4H-carborundum, substitutional Os impurity at the Si site (Os_Si), 4H polytype, charge +1, spin 1/2, on the quasi-cubic site of Si, about Cs symmetry, nucleus: C with 3 Si at 1.90 to 1.91 Å and 1 Os at 1.98 Å, 1.98 Å from the atom with the most spin, mean of 3 alike by r2SCAN on HSE06 geometries (remark: in a test radical the isotropic part was over 25% off the all-electron value) → isotropic ¹³C hyperfine coupling constant -4.71 MHz, dipolar ¹³C hyperfine coupling constant T (A∥ = a_iso + 2T) 3.68 MHz
C (carbon) [Fd-3m], substitutional Os impurity (Os_C), charge -1, spin 1/2, about C3v symmetry, nucleus: C with 3 C at 1.50 Å and 1 Os at 1.82 Å, 1.82 Å from the atom with the most spin by PBEsol on HSE06 geometries → isotropic ¹³C hyperfine coupling constant 80.3 MHz, dipolar ¹³C hyperfine coupling constant T (A∥ = a_iso + 2T) 18.4 MHz, net spin within the atom's Voronoi cell 0.157 electrons